Computed values

compound; symmetry; case; method; remark; result; experiment
LaAc4Mg2AlSi2N10; P21/m; -; r2SCAN+rVV10; -; volume per atom 15 Å3/atom; -
monoclinic Cs₂GeSe₃; C2/m, no. 12; -; r2SCAN+rVV10; -; "minimum interband spacing to the next-higher band over near-edge electron states 0.42 eV; minimum directional electron effective mass 1.34 mₑ; heaviest principal electron mass 3.46 mₑ; energy separation between the CBM and the opposite-spin conduction band edge 0.00 eV; interband spacing to the next-higher band at the electron band edge 0.75 eV; closest approach in energy of the top valence band to the next lower band around the VBM 0.01 eV"; -
tetragonal Nb₅P₄; I4/m, no. 87; -; r2SCAN meta-GGA; -; "ρ 6.07 g/cm³; decomposition energy ΔEd (compound minus competing phases) 179 meV/atom; cohesive energy 5.95 eV atom⁻¹; density of states at the Fermi energy 0.37 per eV per atom"; -
monoclinic TeSO₆; C2/m, no. 12; -; r2SCAN meta-GGA; -; net spin moment 0.0 μB/atom; -
L12 Pd₃Fe; -; -; r2SCAN meta-GGA; -; "G 72 GPa; Young's modulus 192 GPa"; -
tetragonal Al₂BiPbO₅F; P4₂/m, no. 84; -; r2SCAN meta-GGA; -; "ρ 7.30 g/cm³; cohesive energy 5.22 eV atom⁻¹"; -
hexagonal Ni₅Hf; P6/mmm, no. 191; -; r2SCAN meta-GGA; -; "ρ 10.57 g/cm³; cohesive energy 5.20 eV atom⁻¹; density of states at the Fermi energy 0.784 per eV per atom"; -
tetragonal AlZr₂Sc; I4/mmm, no. 139; -; r2SCAN meta-GGA; -; "maximum atomic magnetic moment μ_max 0.24 μB; net magnetization 0.00 T; absolute DOS spin polarization at EF 0.00 %; lowest energy among non-FM spin configurations, referenced to FM -9 meV per magnetic atom"; -
Cd2AlSbO6; P21/c; -; r2SCAN meta-GGA; -; "G 99 GPa; Young's modulus 255 GPa"; -
cubic GaAgZrSc(110) surface; F-43m, no. 216; -; r2SCAN meta-GGA; -; surface energy per unit area 1.4 J/m2; -
monoclinic Mo₄W₅Ta₃; C2/m, no. 12; -; r2SCAN meta-GGA; -; E_form -0.1 eV atom⁻¹; -
orthorhombic LaPbS(012) surface; Pmmn, no. 59; -; r2SCAN+rVV10; perhaps lowered by a distortion; surface energy per unit area 0.8 J/m2; -
triclinic Ba₇Sr₆HgO₂₈(032) surface; P-1, no. 2; -; r2SCAN meta-GGA; -; surface energy per unit area 0.3 J/m2; -
Ag; R-3m; -; r2SCAN+rVV10; -; "G 33 GPa; Young's modulus 90 GPa"; Ag (Fm-3m): shear modulus = 29 GPa (polycrystal, cast block, average over directions, torsion), Young's modulus = 83 GPa (bulk reference value)
rhombohedral TiHfCa₂O₆; R-3, no. 148; -; r2SCAN meta-GGA; -; "G 63 GPa; Young's modulus 164 GPa"; -
orthorhombic SrBaGeSi₃(001) surface; Pnma, no. 62; -; r2SCAN meta-GGA; -; surface energy per unit area 0.5 J/m2; -
tetragonal AlBeCdAgS₄; I-4, no. 82; element: Ag; r2SCAN, initial state alone; -; "mean initial-state Ag 3d5/2 core-level binding energy 366.06 eV; maximum Ag 3d5/2 BE difference between sites (initial-state estimate) 0.00 eV"; -
CdSc2Se4; Fd-3m; neutral Se vacancy; r2SCAN+rVV10; -; change in net magnetic moment per vacancy 0.00 μB; -
hexagonal Ga₃Mo₂Zr₃B(21-30) surface; P6₃/mcm, no. 193; -; GGA-PBEsol; -; surface energy per unit area 2.2 J/m2; -
tetragonal BePt₈; I4/mmm, no. 139; -; r2SCAN meta-GGA; -; "G 78 GPa; Young's modulus 212 GPa"; -
hexagonal ZnMg₈N₆; P6₃/mcm, no. 193; -; r2SCAN meta-GGA; -; net spin moment 0.0 μB/atom; -
tetragonal In₆AgTl₃Li₂Se₁₂; I-4, no. 82; -; r2SCAN+rVV10; -; net spin moment 0.0 μB/atom; -
rhombohedral Tc₂Mo₂NbTaTi; R3m, no. 160; -; r2SCAN meta-GGA; -; bulk modulus 241 GPa; -
YAgCdF6; P-6; -; r2SCAN meta-GGA; -; calculated energy band gap 2.9 eV; -